Compound; Space group; Case; Functional; Result
cobalt platinum silicide Co3PtSi8; C2/m, no. 12; -; PET-OMat-S (machine-learned potential); bulk modulus 159 GPa
YSc4InN6; Amm2; +1.2% biaxial strain in the (001) plane; r²SCAN; calculated band gap 1.45 eV